* Mg2RhGe (P63/mmc): r²SCAN ratio of the second-greatest to the greatest of the three principal plasma energies 1, share of sunlight that a flat surface absorbs 44 %, transmittance of daylight through a film 10 nm thick 36 %, plasmonic quality −ε1/ε2 at 633 nm 0.07, reflectance at 633 nm 56 %, contrast of the reflectance between polarisations at 633 nm 22 points
* CrV2Te4 (Cm): r²SCAN ratio of the second-greatest to the greatest of the three principal plasma energies 0.73, share of sunlight that a flat surface absorbs 63 %, transmittance of daylight through a film 10 nm thick 43 %, plasmonic quality −ε1/ε2 at 633 nm 0.00, reflectance at 633 nm 33 %, contrast of the reflectance between polarisations at 633 nm 5 points
* Ho4GeSi3 (Pmm2): r²SCAN ratio of the second-greatest to the greatest of the three principal plasma energies 0.50, share of sunlight that a flat surface absorbs 52 %, transmittance of daylight through a film 10 nm thick 31 %, plasmonic quality −ε1/ε2 at 633 nm 0.00, reflectance at 633 nm 42 %, contrast of the reflectance between polarisations at 633 nm 9 points
* BaRh2Ga2 (I4/mmm): r²SCAN ratio of the second-greatest to the greatest of the three principal plasma energies 0.99, share of sunlight that a flat surface absorbs 43 %, transmittance of daylight through a film 10 nm thick 31 %, plasmonic quality −ε1/ε2 at 633 nm 0.24, reflectance at 633 nm 55 %, contrast of the reflectance between polarisations at 633 nm 22 points
* Rb2Au3 (Immm): r²SCAN ratio of the second-greatest to the greatest of the three principal plasma energies 0.94, share of sunlight that a flat surface absorbs 57 %, transmittance of daylight through a film 10 nm thick 42 %, plasmonic quality −ε1/ε2 at 633 nm 0.00, reflectance at 633 nm 36 %, contrast of the reflectance between polarisations at 633 nm 36 points
* Ti2Mo4Si5 (Ibam): r²SCAN ratio of the second-greatest to the greatest of the three principal plasma energies 0.58, share of sunlight that a flat surface absorbs 45 %, transmittance of daylight through a film 200 nm thick 0.00 %, plasmonic quality −ε1/ε2 at 555 nm 0.00, reflectance at 555 nm 50 %, contrast of the reflectance between polarisations at 555 nm 7 points
* SrNi2Al9 (P6/mmm): r²SCAN ratio of the second-greatest to the greatest of the three principal plasma energies 0.81, share of sunlight that a flat surface absorbs 37 %, transmittance of daylight through a film 10 nm thick 11 %, plasmonic quality −ε1/ε2 at 633 nm 0.02, reflectance at 633 nm 64 %, contrast of the reflectance between polarisations at 633 nm 12 points
* 1T-tantalum ditelluride (P-3m1): r²SCAN ratio of the second-greatest to the greatest of the three principal plasma energies 1, share of sunlight that a flat surface absorbs 56 %, plasmonic quality −ε1/ε2 at 1550 nm 0.70, reflectance at 1550 nm 54 %, contrast of the reflectance between polarisations at 1550 nm 62 points
* ZrTiZn2 (P4/mmm): r²SCAN ratio of the second-greatest to the greatest of the three principal plasma energies 1, share of sunlight that a flat surface absorbs 44 %, transmittance of daylight through a film 10 nm thick 23 %, plasmonic quality −ε1/ε2 at 300 nm 0.066, reflectance at 300 nm 42 %, contrast of the reflectance between polarisations at 300 nm 3 points
* mu-phase Ta7Fe6: r²SCAN ratio of the second-greatest to the greatest of the three principal plasma energies 1, share of sunlight that a flat surface absorbs 38 %, transmittance of daylight through a film 10 nm thick 16 %, plasmonic quality −ε1/ε2 at 633 nm 0.04, reflectance at 633 nm 61 %, contrast of the reflectance between polarisations at 633 nm 3 points
* CuNi3O6 (Cmmm): r²SCAN (remark: only rough, in a semimetal) ratio of the second-greatest to the greatest of the three principal plasma energies 0.94
* Nb5Sb4 (I4/m): r²SCAN+rVV10 ratio of the second-greatest to the greatest of the three principal plasma energies 0.86, share of sunlight that a flat surface absorbs 46 %, transmittance of daylight through a film 10 nm thick 25 %, plasmonic quality −ε1/ε2 at 633 nm 0.00, reflectance at 633 nm 50 %, contrast of the reflectance between polarisations at 633 nm 3 points
* Co3Al2B2 (P2/m): r²SCAN ratio of the second-greatest to the greatest of the three principal plasma energies 0.80, share of sunlight that a flat surface absorbs 51 %, transmittance of daylight through a film 10 nm thick 31 %, plasmonic quality −ε1/ε2 at 532 nm 0.00, reflectance at 532 nm 43 %, contrast of the reflectance between polarisations at 532 nm 4 points
* corundum-type titanium(III) oxide (R-3c), wavelength: 1240, thickness: 10: r²SCAN (remark: only rough, in a semimetal) ratio of the second-greatest to the greatest of the three principal plasma energies 1
* Ti5Al2C3 MAX phase: r²SCAN ratio of the second-greatest to the greatest of the three principal plasma energies 1, share of sunlight that a flat surface absorbs 49 %, transmittance of daylight through a film 200 nm thick 0.00 %, plasmonic quality −ε1/ε2 at 555 nm 0.00, reflectance at 555 nm 45 %, contrast of the reflectance between polarisations at 555 nm 3 points
* Ti4CO (I41md): r²SCAN ratio of the second-greatest to the greatest of the three principal plasma energies 0.67, share of sunlight that a flat surface absorbs 47 %, transmittance of daylight through a film 200 nm thick 0.00 %, plasmonic quality −ε1/ε2 at 555 nm 0.00, reflectance at 555 nm 50 %, contrast of the reflectance between polarisations at 555 nm 9 points